1. amorphous In2O3, O atom (bonded to 4 In; 2.82 Å from the defect) at an O vacancy holding one H (charge +1; as H on metal; the missing O was bonded to 4 In; nearest metals In at 2.0 Å, In at 2.4 Å, In at 2.5 Å, In at 2.6 Å and In at 3.4 Å): LAK on r2SCAN geometries (remark: such values missed their lab check; a learned potential made the glass; the sign means little, as η is near 1) ¹⁷O C_Q 1.71 MHz
2. amorphous indium gallium oxide with an atomic In:Ga ratio of 3:1, O atom (bonded to 4 In; 3.46 Å from the defect) at interstitial H (charge +1; as a hydroxyl; nearest metals Ga at 2.2 Å, In at 2.6 Å, In at 3.0 Å, Ga at 3.1 Å and In at 3.2 Å): LAK on r2SCAN geometries (remark: such values missed their lab check; a learned potential made the glass) ¹⁷O C_Q -1.68 MHz
3. amorphous In-Ga oxide (In:Ga = 1:1), O atom (bonded to 1 In and 2 Ga; 2.75 Å from the defect) at an O vacancy with one H 2.6 Å away (charge -1; as H on metal; the missing O was bonded to 2 In and 1 Ga; the metals nearest to the vacant site are Ga at 1.6 Å, In at 1.9 Å, In at 2.0 Å, Ga at 3.6 Å and In at 3.7 Å): LAK on r2SCAN geometries (remark: such values missed their lab check; a learned potential made the glass; metals trap two of the electrons, and in HSE06 such forms are almost never as stable as charge +1) ¹⁷O C_Q 4.89 MHz
4. amorphous oxide with a metal composition of In:Ga:Zn = 1:3:2, O atom (bonded to 2 Ga and 2 Zn at 1.88 to 2.03 Å), no defects, quench #6: r2SCAN (remark: such values missed their lab check; a learned potential made the glass; the sign means little, as η is near 1) ¹⁷O C_Q 1.88 MHz, asymmetry parameter of the nuclear quadrupole interaction 0.93